compound; space group; observed; functional; result
Be2LiP2N5; Cmc21; -; HSE06 hybrid DFT; computed band gap 6.27 eV
Sb2O3; Fd-3m; density = 5.5 g/cm³ (senarmontite, 298 K); r2SCAN+D4; "density 5.59 g/cm³; energy above competing phases -37 meV/atom"
FeLi2O3; C2/m; -; r2SCAN+U; volume 8.3 Å³ per atom
V5O12P2; P1; -; r2SCAN meta-GGA; net moment 0.05 μB per atom